Within a mean-field microkinetic model on r²SCAN+rVV10//rev-vdW-DF2 (worse than guessing on published processes), thermally activated atomic layer deposition of TiSi$_{2}$ on (111)-oriented, silicon-terminated C54-TiSi$_{2}$ via consecutive TiBr$_{4}$, SiH$_{4}$ and H$_{2}$ exposures (doses: 10 Pa for 2 s then 100 Pa for 10 s then 100 Pa for 10 s, with 5 s purges) (remark: this model missed its lab check; some by-products' volatility is assumed; saturation is unsure, as dense layers rebuild the surface; no growth of TiSi2; that may be false, as this functional puts deposition too far uphill) is found to have a net Si gain per ALD cycle at a substrate temperature of 100 °C of 0.29 atoms/nm², a net Ti gain per ALD cycle at a substrate temperature of 100 °C of 0.14 atoms/nm², a net Si gain per ALD cycle at a substrate temperature of 200 °C of 0.12 atoms/nm² and a net Ti gain per ALD cycle at a substrate temperature of 200 °C of 0.060 atoms/nm².